DFT results

the mercury rhenium chloride HgReCl₆ [P3̄1c, No. 163] was studied in HSE06, where its theoretical E_g (direct) equals 2.48 eV.
Within r2SCAN, Li4CoFeS4 [Pc] is found to have a V/N of 17 Å³/atom.
the lithium vanadium molybdenum nitride Li₂VMo₃N₆ [P6₃/mcm, No. 193] was studied in r2SCAN, where its rigidity modulus equals 190 GPa and its tensile modulus equals 457 GPa.
Within r2SCAN, the tantalum niobium carbide TaNb₂C₃ [P6₃/mmc, No. 194] is found to have a V/N of 11 Å³/atom.
Within HSE06, rubidium tetrafluoroborate (RbBF₄) [Pnma, No. 62] is found to have a theoretical E_g (direct) of 10.36 eV.
Within r2SCAN, the yttrium zinc molybdenum oxide YZn₂MoO₆ [Pc, No. 7] is found to have a V/N of 12 Å³/atom.
ferric sulfide (Fe₂S₃) [Cmc2₁, No. 36] was studied in r2SCAN+rVV10, where its maximum atomic magnetic moment μ_max equals 3.31 μ_B, its magnetization equals 0.00 T and its energetic preference for ferromagnetism over the lowest-lying alternative ordering equals -572.7 meV per magnetic atom.
CoInTeO₅ [P2₁/c, No. 14] was studied in r2SCAN+U+rVV10, where its E_f equals -1.4 eV/atom.
Within r2SCAN+rVV10, wurtzite AlP [P63mc] is found to have a net magnetization of 0.0 μ_B/atom.
Within r2SCAN, the magnesium rhenium oxide MgReO₃ [R3c, No. 161] is found to have a theoretical bandgap of 1.5 eV.
the strontium manganese zinc germanide Sr₂Mn₃ZnGe₄ [P4̄m2, No. 115] was studied in r2SCAN, where its net magnetization equals 0.4 μ_B/atom.
the copper zinc nickel oxide Cu₂ZnNiO₅ [Cmmm, No. 65] was studied in r2SCAN+U, where its maximum atomic magnetic moment μ_max equals 1.57 μ_B, its magnetization equals 0.00 T, its absolute spin polarisation at the Fermi level equals 0.00 % and its energetic preference for ferromagnetism over the lowest-lying alternative ordering equals -17 meV per magnetic atom.
Within HSE06, the barium palladium aluminum oxide BaPdAl₂O₅ [C2, No. 5] is found to have a theoretical bandgap of 2.3 eV.
Within r2SCAN, the titanium tungsten nitride TiWN₂ [Pc, No. 7] is found to have a bulk elastic modulus of 355 GPa.
Within r2SCAN, W2NiCu [P1] is found to have a crystal density of 15.15 g/cc, an energy relative to competing phases of 54 meV/atom, an E_coh of 6.09 eV/atom and a DOS at E_F of 0.54 per eV per atom.
Within r2SCAN, intermetallic SrMg₃In [Fm3̄m, No. 225] is found to have a V/N of 27 Å³/atom.